First-principles data

crystal, symmetry, system, functional, calculated band gap [eV]
tetragonal CdSnO₂, No. 99, lattice parameters set to MgSnO₂ values, PBE+D3(BJ), 0.46